Calculated properties

1. (101) surface of α-cristobalite SiO2 with a single-silanol density of 4.9 nm⁻², etch step (*O)3Si(OCH3) + H2O(g) → (*O)3Si(OH) + CH3OH(g) (H2O replacing OCH3), 1.63 nm² supercell: r2SCAN+rVV10 (remark: not checked against measurements) adsorption energy of the pre-reaction complex (negative if exothermic) -0.73 eV, reaction energy from separated reactants to separated products 0.13 eV, overall reaction energy at the best site identified (reactants and products both separated) 0.04 eV, reaction energy from separated reactants to adsorbed products -0.55 eV, desorption energy E_des of the volatile product 0.68 eV
2. monoclinic (P21/c) Hf0.5Zr0.5O2 with Ta on 3.12% of the cation sites and N on 1.56% of the anion sites, stress-free, one quasi-random Zr16Hf15TaO63N cell: r2SCAN+rVV10 average clamped static dielectric constant 18.7, smallest principal static relative permittivity, strain-clamped 15.4, intermediate principal clamped static permittivity ε^S 19.5, maximum principal value of the clamped static dielectric tensor (constant strain) 21.2
3. Sn on Ga's site near the interface of amorphous Al2O3 on amorphous InGaZnO4, 6.9 Å into the amorphous InGaZnO4 from interface 1: r²SCAN (remark: one site in one model; shallow levels aren't counted) charge state stable throughout the band gap of amorphous InGaZnO4 1 e
4. one Mo adatom on free-standing monolayer h-BN with a Stone-Wales defect, at its adsorption site for approach from above, sheet supercell of 72 atoms: HSE06+rVV10 on r2SCAN+rVV10 geometries (remark: the atom heals the defect) HOMO energy relative to the vacuum level on the atom's side -4.53 eV, lowest unoccupied eigenvalue aligned to the electrostatic vacuum potential on the atom's side -1.79 eV